Computed values

| Formula | System | Theory | Remark | Shortest In-H distance [Å] | In-N distance [Å] |
|---|---|---|---|---|---|
| gaseous InH3(NMe3)⁻ | doublet, in loosely held pieces, anion of: trihydrido(trimethylamine)indium | ωB97X-D3(BJ) | the ion is at best metastable | 1.783 | 4.856 |